Simulation summary

Task: estimate the DFT (LDA) result for NbScO4 (Pc, monoclinic).
Answer: volume 10.4 Å³ per atom

Task: estimate the DFT-PBE result for the (010) surface of TiSi (Cmmm) (12.6 Å film).
Answer: average DOS within approximately ±0.2 eV of the Fermi level 0.689 states/eV per atom

Task: estimate the DFT-PBE result for Ca2SeS (P4/mmm).
Answer: Hill shear modulus 35.35 GPa, VRH Young's modulus 86.46 GPa, Poisson's ratio νH in the Hill approximation 0.223, longitudinal acoustic velocity (polycrystalline average) 5.586 km/s, polycrystalline transverse sound velocity 3.336 km/s and Debye temperature ΘD from the average sound velocity 376.0 K

Task: estimate the HSE06@PBE result for the zincblende CdTe (110) surface (11.3 Å film).
Answer: conduction band minimum below the vacuum level 3.50 eV
Experimentally, CdTe (F-43m) has an electron affinity of 4.28 eV (p-type).

Q: What does DFT-PBEsol give for Na4PtO4 (I4/m)?
A: The unit cell dimension a is 7.128 angstrom, the c-axis length is 4.675 angstrom, the mass density is 4.907 g/cm^3 and the ⟨dNN⟩ is 2.094 angstrom.

Q: What does WC give for α-GaLiO2 (remark: doubtful: it includes the strain energy of another functional's geometry)?
A: The formation energy per atom is -2.04 eV atom⁻¹.

Task: estimate the DFT-r2SCAN result for the Mo(S)^× defect (next to 3 Mo) in MoWS4 (P-6m2, hexagonal) (24-atom cell).
Answer: net spin magnetization integrated over the cell 2 Bohr magnetons and largest on-site spin moment 2.047 Bohr magnetons

Q: What does DFT-PBEsol give for the Y2O3 (0001) surface (R-3c, rhombohedral) (10.0 Å film)?
A: The VBM depth below vacuum is 3.62 eV.

Q: What does revPBE give for the (001) surface of fcc Fe (Fm-3m) (3.5 Å film) (remark: not the ground state)?
A: The work function Φ is 4.53 eV.
Experimentally, Fe (γ, Fm-3m) has a work function of 4.31 eV (thermionic).

Q: What does HSE06@PBE give for Mg2GeO4 (Imma, orthorhombic)?
A: The calculated maximum gap around the Fermi energy is 4.884 eV and the calculated energy gap between occupied and unoccupied states is 4.884 eV.
When Mg2GeO4 (spinel, Fd-3m) is measured, the optical gap is 5.1 eV (film, spectroscopic ellipsometry).

Task: estimate the DFT-PBE result for the Al4GaSb5 (100) surface (Imm2, orthorhombic) (8.7 Å film).
Answer: conduction band minimum below the vacuum level 4.06 eV

Q: What does DFT-r2SCAN give for SnPbGe2 (Pm)?
A: The formation energy per atom is 0.17 eV atom⁻¹.

Q: What does rev-vdW-DF2 give for a neutral Te-on-Pt antisite in PtTe2 (P-3m1) (27-atom cell, Te-rich) (remark: doubtful: it includes the strain energy of another functional's geometry)?
A: The defect formation enthalpy ΔHf is 1.39 eV.

Task: estimate the PBE+D4 result for Cu3Ag2NaCl6 (P31m, trigonal).
Answer: directionally averaged hole effective mass (harmonic mean) 0.929 m_e

Task: estimate the DFT-r2SCAN result for the NbTiN2 (001) surface (I4_1/amd, tetragonal) (8.6 Å film).
Answer: calculated band-gap energy 0.00 eV

Task: estimate the DFT-PBE result for the Mo2W (010) surface (Fmmm, orthorhombic) (6.7 Å film).
Answer: work function Φ 4.75 eV

Task: estimate the PBE+D3(BJ) result for Sb8SeS11 (Pm, monoclinic).
Answer: directionally averaged hole effective mass (harmonic mean) 1.020 m_e and mixing energy relative to Sb2Se3 and Sb2S3 in the Pnma structure 1.009 meV per atom

Task: estimate the DFT (LDA) result for a two-dimensional (2D) nanosheet of SnSb2Se2Te2 (R3m, rhombohedral) (1 layer).
Answer: cleavage energy 0.32 J m-2

Q: What does DFT-PBE give for the TiWC2 (11-20) surface (R-3m, rhombohedral) (4.6 Å film) (remark: doubtful: it includes the strain energy of another functional's geometry)?
A: The specific surface energy is 3.15 J m-2.

Q: What does DFT-PBEsol give for Ti2SnZrBa4O12 (Pmm2, orthorhombic)?
A: The conduction-band effective mass is 2.27 m_e.

Task: estimate the DFT-PBEsol result for a neutral Mg interstitial in Mg2HgZn2Te5 (Cm) (30-atom cell, from the pure elements) (remark: doubtful: it includes the strain energy of another functional's geometry).
Answer: defect formation enthalpy ΔHf 0.44 eV

Q: What does HSE06@PBE give for the (010) surface of AlBN2 (Cm) (4.1 Å film)?
A: The conduction band minimum below the vacuum level is 3.18 eV.

Task: estimate the PBE0 result for LiNaS2 (P3m1, trigonal).
Answer: calculated band-gap energy 2.99 eV

Q: What does DFT-PBE give for the (110) surface of Fe2CoPd (P4/mmm) (3.9 Å film)?
A: The net spin moment is 2.05 μB per atom.

Task: estimate the DFT-r2SCAN result for the (110) surface of B19 TiPd (Pmma) (9.6 Å film).
Answer: work function Φ 4.12 eV

Task: estimate the PBE+D3 result for SnSiO4 (C222_1, orthorhombic) (remark: doubtful: it includes the strain energy of another functional's geometry).
Answer: formation energy per atom -1.94 eV atom⁻¹

Task: estimate the DFT-HSE06 result for the V(O)^× defect (next to 2 Ga, 1 In and 1 Zn) in ZnGaInO4 (Imma, orthorhombic) (28-atom cell).
Answer: calculated maximum gap around the Fermi energy 2.412 eV and calculated energy gap between occupied and unoccupied states 2.412 eV
Measurements on undoped ZnGaInO4 (phase not stated) find a band gap of 3.4 eV.

Q: What does PBE+D3(BJ) give for the Pb(Bi) defect in BiSbBr6 (R3, rhombohedral) (1 in 4) (remark: doubtful: the moment doesn't fit the electron count, so bands are partly filled on this k-mesh)?
A: The net spin magnetization integrated over the cell is 0.733 Bohr magnetons and the largest on-site spin moment is 0.033 Bohr magnetons.

Q: What does DFT-r2SCAN give for MoSi4C5 (P3m1)?
A: The unit cell dimension a is 3.091 angstrom and the c-axis length is 13.10 angstrom.

Q: What does DFT-PBEsol give for the NiPdFeMn (110) surface (Pmm2, orthorhombic) (6.4 Å film)?
A: The work function Φ is 4.75 eV.

Q: What does DFT-PBEsol give for the VTiSi4 (010) surface (Amm2, orthorhombic) (6.9 Å film)?
A: The specific surface energy is 2.02 J m-2.

Task: estimate the PBE+D3 result for the (110) surface of NaS2 (I-42d) (10.3 Å film).
Answer: conduction band minimum below the vacuum level 3.59 eV